First-principles data

CoBr2 (P-3m1, #164)
functional: r²SCAN0
shear modulus of a randomly oriented polycrystal: 9.75 GPa
isotropic modulus of elasticity E: 24.4 GPa
isotropic Poisson ratio ν: 0.252
elastic tensor component C11: 69.0 GPa
elastic tensor component C12: 22.4 GPa
elastic tensor component C13: 3.4 GPa